Calculated properties

Compound & System & Functional & Remark & -1/-2 trap level above the In$_{0.5}$Ga$_{0.5}$As valence band edge [eV] \\
\hline
regular As–As bond with an extra S near the interface of As-terminated In$_{0.5}$Ga$_{0.5}$As(001) capped by Al$_{2}$O$_{3}$ & interface 1 (Al$_{2}$O$_{3}$ on the upper As-terminated In$_{0.5}$Ga$_{0.5}$As(001) face), 1.2 Å into the In$_{0.5}$Ga$_{0.5}$As & HSE06 hybrid DFT & one site in one model; one charge is only metastable; this method missed its lab check & 0.67 \\